HISS run on monoclinic Ga2O3, Ta_Ga, on the Ga site with 6 O neighbours at a mean 2.00 Å, net spin 0 μB at charge +2 and 1 μB at charge +1 (remark: such values missed their lab check) finished: vertical photoionization energy (electron release from charge +1) = 2.15 eV
HISS run on bixbyite In2O3, Rh_In, on the In site with 6 O neighbours at a mean 2.18 Å, net spin 2 μB at charge +2 and 1 μB at charge +1 (remark: the host also self-traps holes; such values missed their lab check) finished: vertical photoionization energy (hole release from charge +2) = 1.60 eV
HSE06 run on HfZrO4 (No. 7), V_O-La_Zr associate, on the O site with 1 Hf + 2 Zr neighbours at a mean 2.11 Å, net spin 1 μB at charge +2 and 0 μB at charge +1 (remark: the host also self-traps holes; such energies were too low in their lab check) finished: vertical photoionization energy (hole release from charge +2) = 1.92 eV
HSE06 run on MgO (Fm-3m), Hg on Mg's site, net spin 1 μB at charge -1 and 0 μB at charge -2 (remark: such energies were too low in their lab check) finished: vertical photoionization energy (electron release from charge -2) = 1.82 eV, vertical emission energy if radiative (hole capture at charge -2) = 4.72 eV
r2SCAN run on monoclinic ZrO2 (No. 14), Sr_Zr, net spin 2 μB at charge +2 and 1 μB at charge +1, in a metastable form at charge +1 (remark: the same atoms are lower as another defect; one charge would lose its carrier to a band; the host also self-traps holes; such energies were too low in their lab check) finished: vertical photoionization energy (hole release from charge +2) = 0.36 eV
r2SCAN run on 4H-SiC, Ru_i, net spin 1 μB at charge -1 and 0 μB at charge -2 (remark: such energies were too low in their lab check) finished: vertical photoionization energy (electron release from charge -2) = 1.02 eV, vertical emission energy if radiative (hole capture at charge -2) = 1.59 eV
HISS run on rutile TiO2 (No. 136), Co_Ti, net spin 2 μB at charge +1 and 1 μB at charge 0 (remark: one charge is never the lowest (negative U); the same atoms are lower as another defect; a lower electronic state was found; depends on the cell's size; the host also self-traps holes; such values missed their lab check) finished: vertical photoionization energy (hole release from charge +1) = 2.71 eV
r2SCAN run on α-Al2O3 (R-3c), Ge on Al's site, net spin 0 μB at charge -1 and 1 μB at charge -2 (remark: one charge is never the lowest (negative U); such energies were too low in their lab check) finished: vertical photoionization energy (electron release from charge -2) = 1.97 eV, vertical emission energy if radiative (hole capture at charge -2) = 5.18 eV
r2SCAN run on beta-Si3N4 (No. 176), H_i-Ti_Si associate, net spin 1 μB at charge 0 and 0 μB at charge -1, in a metastable form at charge -1 (remark: a lower electronic state was found; such energies were too low in their lab check) finished: vertical photoionization energy (electron release from charge -1) = 2.02 eV, vertical emission energy if radiative (hole capture at charge -1) = 2.97 eV